- wurtzite Al0.67Sc0.33N(0001) thin-film capacitor with its top and bottom Mo(110) electrodes shorted together, 8 cation planes thick, ordered alloy with zigzag chains of the rarer cation, bcc Mo strained to fit the film, single domain, with Si in place of all the outermost cations at its top interface, polarized away from the top interface, at the interface that the polarization points away from: r²SCAN+rVV10 (remark: not checked against measurements; an interface reacted; the film reconstructed here) interfacial separation (outermost film cations to first electrode plane) 2.55 angstrom, corrugation of the electrode plane nearest the film 0.25 angstrom, total Bader charge in the interface-side half of the electrode slab 3.01 e/nm², average Bader charge of the film's outermost N atoms -2.18 e, Δz_max of the film's N beyond its outermost cations 0.49 angstrom
- a shorted capacitor of polar (Pca21) Hf0.5Zr0.5O2 (001) between Ti-ended TiN(111) electrodes, 8 cation planes thick, ordered alloy, rock-salt TiN strained to fit the film, abrupt single-domain model, polarization counted from cubic fluorite, with Zr in place of all the outermost cations at its top interface, polarized away from the top interface, at the interface that the polarization points away from: r²SCAN+rVV10 (remark: not checked against measurements; the film became distorted at an interface) interfacial separation (outermost film cations to first electrode plane) 2.77 angstrom, corrugation of the electrode plane nearest the film 0.17 angstrom, total Bader charge in the interface-side half of the electrode slab 5.93 e/nm², average Bader charge of the film's outermost O atoms -1.42 e, Δz_max of the film's O beyond its outermost cations 1.67 angstrom
- a shorted capacitor of polar (Pca21) ZrO2 (001) between Cr(110) electrodes, 8 cation planes thick, bcc Cr strained to fit the film, abrupt single-domain model, polarization counted from cubic fluorite, at the interface that the polarization points away from: r²SCAN+rVV10 (remark: not checked against measurements) interfacial separation (outermost film cations to first electrode plane) 2.66 angstrom, corrugation of the electrode plane nearest the film 0.35 angstrom, total Bader charge in the interface-side half of the electrode slab 3.67 e/nm², average Bader charge of the film's outermost O atoms -1.30 e, Δz_max of the film's O beyond its outermost cations 1.47 angstrom
- short-circuited capacitor of monoclinic P21/c HfO2 (001) between O-terminated RuO2(100) electrodes, 8 cation planes thick, clamped to the polar phase's lattice, twofold axis a along the polar phase's long axis, rutile RuO2 strained to fit the film, single domain, at the narrower of its two interfaces: r²SCAN+rVV10 (remark: not checked against measurements; an electrode reconstructed; an interface reacted; the film reconstructed here) interfacial separation (outermost film cations to first electrode plane) 1.66 angstrom, corrugation of the electrode plane nearest the film 0.89 angstrom, total Bader charge in the interface-side half of the electrode slab -1.47 e/nm², average Bader charge of the film's outermost O atoms -1.13 e, Δz_max of the film's O beyond its outermost cations 2.05 angstrom
- short-circuited IrO2(100)/Hf0.5Zr0.5O2(001)/IrO2(100) capacitor with a polar Pca2_1 film and O-terminated electrodes, 8 cation planes thick, ordered alloy, rutile IrO2 strained to fit the film, abrupt single-domain model, polarization counted from cubic fluorite, with 1/2 O added for each outermost cation at its top interface, polarized toward the top interface, at the interface that the polarization points toward: r²SCAN+rVV10 (remark: not checked against measurements; an electrode reconstructed; the film reconstructed here) interfacial separation (outermost film cations to first electrode plane) 1.84 angstrom, corrugation of the electrode plane nearest the film 0.65 angstrom, total Bader charge in the interface-side half of the electrode slab 0.15 e/nm², average Bader charge of the film's outermost O atoms -1.14 e, Δz_max of the film's O beyond its outermost cations 1.77 angstrom
- FE PbTiO3 (tetragonal, P4mm, (001) orientation) between the Ru-terminated faces of two RuAl(001) electrodes shorted together, 16 cation planes thick, ending in TiO2 below and PbO above, CsCl-type RuAl strained to fit the film, abrupt single-domain model, polarized toward the top interface, at the interface that the polarization points toward: r²SCAN+rVV10 (remark: not checked against measurements; the electrode is strained by up to 8.0%) interfacial separation (outermost film cations to first electrode plane) 2.57 angstrom, corrugation of the electrode plane nearest the film 0.19 angstrom, total Bader charge in the interface-side half of the electrode slab -1.66 e/nm², average Bader charge of the film's outermost O atoms -1.16 e, Δz_max of the film's O beyond its outermost cations -0.40 angstrom
- orthorhombic (Pca2_1) HfO2(001) ferroelectric capacitor with Mo(110) electrodes at zero bias, 8 cation planes thick, bcc Mo strained to fit the film, abrupt single-domain model, polarization counted from cubic fluorite, with 1/2 O removed and 1/2 N added for each outermost cation at its top interface, polarized away from the top interface, at the interface that the polarization points toward: r²SCAN+rVV10 (remark: not checked against measurements) interfacial separation (outermost film cations to first electrode plane) 2.58 angstrom, corrugation of the electrode plane nearest the film 0.39 angstrom, total Bader charge in the interface-side half of the electrode slab -0.26 e/nm², average Bader charge of the film's outermost O atoms -1.25 e, Δz_max of the film's O beyond its outermost cations 0.86 angstrom